Computed values

- As32Be15InSi16 (I-4): r2SCANh mean atomic volume 19 Å3/atom
- Au3Y7 (P63mc): r2SCAN meta-GGA volumetric mass density 7.14 g cm⁻³, energy relative to competing phases 41 meV atom⁻¹, atomisation energy per atom 4.51 eV per atom, density of states at the Fermi level 0.88 per eV per atom
- GeS3 (P21/m), wavelength: 450: HSE06 with independent particles, at long wavelengths zero-frequency refractive index n(0) from HSE06 bands in the IPA 3.13, static birefringence Δn (HSE06, IPA) 0.500; vs observed: GeS3 (amorphous): refractive index = 2.113 (at 589 nm)
- (10-10)-oriented BPt3 surface (P6/mmm): r2SCAN meta-GGA workfunction 5.0 eV
- (0001)-oriented Bi2Mg4O9 surface (P-3c1): r2SCAN+rVV10 surface energy σ 1.5 J m-2
- Ca2Ge2As3P (C2): HSE06 hybrid DFT magnetization M 0.0 μB/atom
- Zn8In7Al8SbO32 (C2/m): r2SCANh theoretical band-gap energy 2.1 eV
- Ca3Cs4H10 (I4/mmm): the study of doping limits (r2SCAN, against HSE06's band edges) CBM energy minus n-type Fermi-level pinning energy -0.26 eV, p-type doping limit relative to the valence band maximum 2.36 eV
- GaSb16Si7Zn8 (I-4): HSEsol volumetric mass density 5.29 g cm⁻³, energy relative to competing phases 47 meV atom⁻¹
- Mo6NaSe8 (R-3): r2SCAN meta-GGA formation enthalpy -0.7 eV per atom
- C3GeNb4 (P63/mmc): r2SCAN meta-GGA mean atomic volume 13 Å3/atom
- Ge3TaTi4 (P-31m): r2SCAN meta-GGA magnetization M 0.0 μB/atom
- Cd3HgSe4 (P-43m): HSE06+D3 formation enthalpy -0.6 eV per atom
- (001)-oriented P2Pd3Sr surface (C2/m): RPBE surface energy σ 0.7 J m-2
- (02-27)-oriented Ba3Lu4O9 surface (R3): DD-RSH-CAM, as a correction to r2SCAN+rVV10 (remark: about 0.4 eV more on a face of like energy) ionisation energy (DD-RSH-CAM) 5.70 eV, E_vac − E_CBM (DD-RSH-CAM) -0.62 eV
- Ag2KPS4 (I-42m): DD-r2SCANH with spin-orbit coupling energy by which the lowest direct gap exceeds the band gap with the DD-r2SCANH functional 0.32 eV
- AgCaGe (C2/m): r2SCAN meta-GGA formation enthalpy -0.5 eV per atom
- Nd2TeZn2 (R-3m): r2SCAN meta-GGA G-modulus 28 GPa, Young's modulus of elasticity 72 GPa
- AgSc2Tc (P4/mmm): r2SCAN+rVV10 magnetization M 0.0 μB/atom
- mullite-type BiMn2O5: r2SCAN meta-GGA formation enthalpy -1.9 eV per atom
- Ba2Co2CsF11 (I4/mmm): r2SCAN+U theoretical band-gap energy 2.5 eV
- CoGe2Zr3 (Pnma), interstitial O: r2SCAN meta-GGA O binding energy (one added atom) 4.75 eV, volume change on inserting one O atom 4.6 Å^3, total magnetic moment of the cell with one extra O atom relative to the pristine cell 1.14 μ_B
- (301)-oriented Nd3Te2 surface (Pnma): r2SCAN meta-GGA surface energy σ 0.8 J m-2
- (112)-oriented PdRuZr4 surface (I422): r2SCAN meta-GGA workfunction 4.0 eV
- Ba3In3Zn2 (Cmcm): r2SCAN+rVV10 elongation of the equilibrium morphology 1.05, equilibrium morphology flatness 1.292, fractional area of the dominant set of symmetry-equivalent faces on the Wulff polyhedron 30 %, weighted surface energy of the Wulff shape 0.64 J m-2, energy of formation for a particle 5 nanometres in size -0.284 eV per atom, Wulff crystal sphericity 0.91
- BC2Sc2 (I4/mmm): r2SCAN+rVV10 compression modulus 150 GPa
- FeRh6Al3 (P21/m): r2SCAN meta-GGA compression modulus 217 GPa
- InSbSe (Pnma): r2SCAN meta-GGA volumetric mass density 5.65 g cm⁻³, energy relative to competing phases -18 meV atom⁻¹, atomisation energy per atom 2.96 eV per atom
- Zr7Ta8CrC16 (P-1): DFT (PBEsol) maximum local magnetic moment 1.83 μ_B, saturation magnetization 0.00 T, magnitude of the spin polarization at the Fermi level 0.00 %, magnetic energy difference ΔE = E_other − EFM (lowest-energy other order) -11 meV per magnetic atom
- (001)-oriented AgInMg2Se4 surface (Cm): r2SCAN+rVV10 surface energy σ 0.5 J m-2
- BaRh (Cmcm): r2SCAN meta-GGA magnetization M 0.0 μB/atom
- AgMnVO4 (Pnma): r2SCAN+rVV10 G-modulus 36 GPa, Young's modulus of elasticity 97 GPa